Formula & System & Method & Remark & Result \\
\hline
substitutional Ge atom in the top layer of Rh(110) & - & RPBE on rescaled rev-vdW-DF2 geometries & the same calculation in rev-vdW-DF2 missed its lab check on pure metals & E$_{sub}$ (Ge replacing Rh, solid Ge and Rh as references) -1.90 eV; energy change on moving the impurity to this site from an equivalent site 5.2 Å below the surface -1.15 eV \\
Ga in place of one Mo atom 4.6 Å below the Mo/Si-terminated tetragonal MoSi2(110) surface & - & BEEF-vdW on rescaled rev-vdW-DF2 geometries & the same calculation in rev-vdW-DF2 missed its lab check on pure metals & ΔE for host + GaH$_{3}$(g) → host with Ga in place of one Mo + 3/2 H$_{2}$(g) + Mo(s) 2.89 eV \\
W in place of one Ti atom 0.6 Å below the Si/Ti-terminated C54-TiSi2(131) surface & axes a < b < c & RPBE on rescaled rev-vdW-DF2 geometries & the same calculation in rev-vdW-DF2 missed its lab check on pure metals & E$_{sub}$ (W replacing Ti, solid W and Ti as references) 0.51 eV; energy change on moving the impurity to this site from an equivalent site 4.6 Å below the surface -0.04 eV \\